Calculated properties

| Compound | Space group | Theory | Remark | Energy of formation [eV per atom] |
|---|---|---|---|---|
| Pt2Sn3 | R-3c | PBEsol | - | -0.5 |
| ordered Na$_{0.8}$Li$_{0.2}$I | Immm, No. 71 | BEEF-vdW | doubtful: it includes the strain energy of another functional's geometry | -1.4 |
| AuPd$_{3}$Sb$_{8}$ | R$\bar{3}$, No. 148 | LDA | doubtful: it includes the strain energy of another functional's geometry | -0.3 |
| TiP$_{4}$ | C2/c, No. 15 | MS0 | - | -0.4 |
| ordered Mg$_{0.5}$Hg$_{0.5}$I | R$\bar{3}$m, No. 166 | PBEsol | - | -0.9 |
| Cu$_{7}$Ag$_{3}$ | P4mm, No. 99 | r2SCAN | - | 0.1 |
| SnPtO4 | Cmmm | LDA | doubtful: it includes the strain energy of another functional's geometry | -1.5 |
| Fe3GaAl | R-3m | WC | doubtful: it includes the strain energy of another functional's geometry | -0.1 |
| Pb$_{4}$BaTe$_{2}$S$_{3}$ | Imm2, No. 44 | HSE06 | - | -0.8 |
| ZrHfSi$_{2}$O$_{8}$ | I$\bar{4}$, No. 82 | r2SCAN | doubtful: it includes the strain energy of another functional's geometry | -3.4 |
| GaCo$_{2}$Ir | F$\bar{4}$3m, No. 216 | OFR2 | doubtful: it includes the strain energy of another functional's geometry | -0.1 |
| Al$_{4}$OsNiB$_{4}$ | P4/m, No. 83 | RPA@r²SCAN | - | -0.2 |
| InAg$_{2}$ | Pnma, No. 62 | rev-vdW-DF2 | doubtful: it includes the strain energy of another functional's geometry | 0.0 |
| Sn$_{2}$Mg$_{2}$Ba | P4/nmm, No. 129 | PBEsol | - | -0.5 |
| BiPdTe | P2$_{1}$3, No. 198 | PBEsol | - | -0.4 |
| AlIn4GaP4As2 | Cm | r2SCAN | - | -0.4 |
| Ta4SeS11 | Pm | rev-vdW-DF2 | - | -1.0 |
| Zn$_{2}$SrCs$_{2}$S$_{4}$ | C2/m, No. 12 | r2SCAN | - | -1.5 |
| NiMgO$_{3}$ | Pnma, No. 62 | r²SCAN-L | doubtful: it includes the strain energy of another functional's geometry | -1.6 |
| NaBC | P6$_{3}$/mmc, No. 194 | optB88-vdW | doubtful: it includes the strain energy of another functional's geometry | -0.2 |
| SrLuF5 | C2/c | HSE06 | - | -4.2 |
| Al$_{4}$NiRh$_{2}$Ru | P4mm, No. 99 | r2SCAN | - | -1.0 |
| SnInSe$_{3}$ | P$\bar{3}$1m, No. 162 | r²SCAN+D3(BJ) | - | -0.5 |
| InRh$_{4}$Mg$_{5}$ | P4/mmm, No. 123 | r2SCAN | - | -0.4 |
| Au2Cu3InSn6 | R-3 | r²SCAN+SOC | doubtful: it includes the strain energy of another functional's geometry | 0.0 |
| SrAg2Al2 | P4/nmm | r²SCAN+SOC | doubtful: it includes the strain energy of another functional's geometry | -0.3 |
| SnZr$_{3}$Se$_{6}$Te$_{2}$ | P1, No. 1 | r²SCAN+D3(BJ) | doubtful: it includes the strain energy of another functional's geometry | -1.1 |
| ScGe$_{2}$ | Cmcm, No. 63 | r2SCAN | - | -0.6 |
| Ag$_{3}$Pt$_{2}$ScHf$_{2}$ | Amm2, No. 38 | rev-vdW-DF2 | doubtful: it includes the strain energy of another functional's geometry | -0.6 |
| LaCd$_{2}$Mg$_{2}$Sr$_{3}$ | I4mm, No. 107 | PET-MAD-S 1.6 (machine-learned potential) | - | -0.2 |
| Al$_{2}$Ga$_{4}$Ag$_{2}$Mg$_{3}$ | P$\bar{3}$m1, No. 164 | HSE06 | doubtful: it includes the strain energy of another functional's geometry | -0.1 |
| Ga$_{3}$Ni$_{2}$Mn | P4/mmm, No. 123 | MACE-MPA-0 (machine-learned potential) | - | -0.3 |